With optB86b-vdW on r2SCAN geometries, we obtain for the point defect Ni$_{\mathrm{Al}}$ in RhAl in Pm$\bar{3}$m (remark: not checked against measurements) a Ni impurity formation energy, referenced to bulk Ni and bulk Al of 1.59 eV.

With PBEsol on HSE06 geometries, we obtain for Be$_{\mathrm{i}}$–Li$_{\mathrm{Ga}}$ in wurtzite GaN in P6$_{3}$mc (charge +1, spin 1/2, about Cs symmetry, nucleus: Ga with 4 N at 1.89 to 2.03 Å and 1 Li at 2.28 Å, 2.03 Å from the atom with the most spin) (remark: the isotropic part lacks core polarization) a ⁶⁹Ga isotropic hyperfine coupling of -55.0 MHz and a b(⁶⁹Ga) (axial hf term, A∥ = a + 2b) of 2.10 MHz.

Calculations on (Sc, Cl)-codoped Hf$_{0.5}$Zr$_{0.5}$O$_{2}$ in the antipolar Pbca structure (6.25% cation and 3.12% anion substitution, respectively) (zero stress, one Hf$_{15}$Zr$_{15}$Sc$_{2}$O$_{62}$Cl$_{2}$ special quasirandom structure (SQS)) with HSE06 on r2SCAN+rVV10 geometries (remark: not checked against measurements) yield a calculated band gap (counting any defect levels) of 5.5 eV.

With r2SCAN+rVV10, we obtain for Ag/Pt(111) (single adatom, 1.5% biaxial tensile strain) (remark: not checked against measurements; the slab's magnetism may be an artefact) a lowest-barrier direction's hop activation energy of 0.136 eV.